DyCr2Si2 in I4/mmm, no. 139, (001) slab, outermost layer Dy, subsurface Si and, on the other side, outermost layer Si, subsurface 2 Cr by r2SCAN => average surface energy 2.12 J/m^2, tensile surface stress averaged over both faces and all in-plane directions -0.5 N/m
LaTi0.5Co0.5O3 in Pnma, random alloy by r2SCAN+U => E_form -3.23 eV atom⁻¹
MnIr0.25Pd0.75 in P4/mmm, random alloy by r2SCAN => average sphere-integrated spin moment magnitude per Mn atom 4.02 μB
ZrIr2 in Fd-3m, no. 227, (110) slab, outermost layer a half layer of Ir, subsurface ZrIr by r2SCAN => tensile surface stress averaged over both faces and all in-plane directions 1.7 N/m